Formula & Space group & System & expt. & Functional & Remark & Surface energy [J/m2] \\
\hline
perovskite CrHoO$_{3}$ (100) surface & - & - & - & r2SCAN+U & - & 1.84 \\
VCr & Pm-3m & (211) surface & - & r2SCAN & - & 2.82 \\
CuKSe$_{4}$ (012) surface & P2$_{1}$2$_{1}$2$_{1}$ & - & - & r2SCAN+rVV10 & - & 0.35 \\
InAg$_{2}$Ca (110) surface & Fm$\bar{3}$m & - & - & r2SCAN & - & 0.71 \\
Bi$_{3}$Y$_{12}$PO$_{28}$ (40$\bar{1}$) surface & C2/m & - & - & r2SCAN & - & 1.03 \\
ordered Ta$_{0.5}$Nb$_{0.5}$O$_{2}$ (100) surface & I4$_{1}$ & - & - & r2SCAN & - & 1.34 \\
Sc3HfSi8 & Pmm2 & (111) surface & - & LDA & - & 1.73 \\
monoclinic ZrO$_{2}$ (110) surface & - & - & ZrO2 (monoclinic, P21/c): mean surface energy 2.9 J/m² (surface enthalpy, hydrated surface, averaged over facets, calorimetry on nanoparticles) & r2SCAN & - & 1.46 \\
Y$_{2}$Si$_{3}$O$_{3}$N$_{4}$ melilite (102) surface & - & - & - & r2SCAN & - & 1.83 \\
InCuPdHf (331) surface & F$\bar{4}$3m & - & - & r2SCAN & - & 1.71 \\
BiTl$_{2}$Ca (001) surface & P4/mmm & - & - & r2SCAN+rVV10 & - & 0.46 \\
GdRu2B2 & Fddd & (101) surface & - & r2SCAN & - & 2.03 \\
NbYbSr$_{2}$O$_{6}$ (10$\bar{1}$) surface & P2$_{1}$/c & - & - & r2SCAN+rVV10 & - & 1.41 \\
Co$_{5}$Fe$_{4}$Ge (100) surface & C2/m & - & - & r2SCAN & - & 2.31 \\
InRhMg$_{3}$ (130) surface & Cmcm & - & - & r2SCAN & - & 0.99 \\
ordered Mg$_{0.2}$Cd$_{0.8}$S (121) surface & I$\bar{4}$ & - & - & r2SCAN+rVV10 & may be polar & 0.82 \\
sigma-phase Al$_{4}$Ta$_{11}$ (210) surface & - & - & - & r2SCAN & - & 2.55 \\
AgGdGe (11$\bar{2}$1) surface & P$\bar{6}$2m & - & - & r2SCAN & - & 1.18 \\
ReGe$_{2}$ (111) surface & Pnma & - & - & r2SCAN & - & 1.15 \\
Zn$_{11}$La (101) surface & I4$_{1}$/amd & - & - & r2SCAN & - & 1.23 \\
SnTi$_{2}$CaO$_{6}$ (100) surface & Pmc2$_{1}$ & - & - & r2SCAN & - & 0.52 \\
HfTiAl & P63/mmc & (10-12) surface & - & r2SCAN & - & 2.03 \\
Sr3MgZr4(AsO4)8 & Cm & (20-1) surface & - & r2SCAN & - & 0.66 \\
Ga$_{2}$Ca$_{5}$As$_{6}$ (010) surface & Pbam & - & - & r2SCAN+rVV10 & - & 0.97 \\